Computed values

With DFT-PBEsol, we obtain for CuMn4GaSe8 (I-4m2) a cell length a of 7.330 Å and a c of 10.37 Å. Calculations on ZrSn2S4Se2 (C2/m) with HSE06+D3 yield a cell length a of 14.12 Å, a cell parameter along the b axis of 3.700 Å, a c of 8.829 Å, a ρ of 4.602 g/cm3, a mean distance to the closest neighbouring atom of 2.584 Å and a cell angle beta (conventional cell) of 105.8 deg. With DFT-r2SCAN, we obtain for ordered Hf0.5Ti0.5VGe (Cmcm) a cell length a of 5.164 Å, a cell parameter along the b axis of 14.17 Å, a c of 5.165 Å, a ρ of 8.321 g/cm3, a mean distance to the closest neighbouring atom of 2.615 Å and a Ti–neighbour distance averaged over the 5 closest atoms of 2.669 Å. Calculations on YAg2Si2 (I4/mmm) with DFT-r2SCAN yield a cell length a of 4.138 Å and a c of 10.73 Å. Calculations on GaAlNP (P3m1) with DFT-r2SCAN yield a cell length a of 3.514 Å and a c of 5.799 Å. With DFT-r2SCAN, we obtain for Mg3Cd3Zn2Se8 (P-4) a cell length a of 5.943 Å and a c of 11.90 Å. With DFT-r2SCAN, we obtain for Ti2InS (R-3m) a cell length a of 3.399 Å and a c of 21.33 Å. Calculations on S-site Cl (Cl_{S}) (next to 3 Cu and 1 S) in NaCu4S4 (P-3m1) (6.25% Cl doping) with DFT-r2SCAN yield a cell length a of 3.795 Å, a c of 12.22 Å, a mean distance between the dopant and its 4 nearest neighbours of 2.540 Å and a ΔV_atom/V_atom of 1.421 %. Calculations on Pd-site Fe (Fe_{Pd}) (site 2 of 3) in PtPd5 (P-6m2) (1 out of 45) with DFT-r2SCAN yield a cell length a of 2.745 Å, a c of 13.83 Å, a mean distance between the dopant and its 12 nearest neighbours of 2.731 Å and a ΔV_atom/V_atom of -0.044 %. With DFT-r2SCAN, we obtain for Ti-site Nb (Nb_{Ti}) in TiCoAl (I4mm) (1 out of 9) a cell length a of 2.828 Å, a c of 10.10 Å, a mean distance between the dopant and its 13 nearest neighbours of 2.770 Å and a ΔV_atom/V_atom of 0.501 %. Calculations on Mg3Zr2 (R-3m) with DFT-r2SCAN yield a cell length a of 3.226 Å, a c of 38.85 Å, a ρ of 3.635 g/cm3, a mean distance to the closest neighbouring atom of 3.147 Å and a smallest interatomic separation of 3.075 Å. Calculations on Ti-site Ce (Ce_{Ti}) in lithium niobate-type magnesium titanate (1 out of 14) with DFT-PBEsol yield a cell length a of 5.103 Å, a c of 13.78 Å, a mean distance between the dopant and its 3 nearest neighbours of 2.117 Å and a ΔV_atom/V_atom of 1.944 %.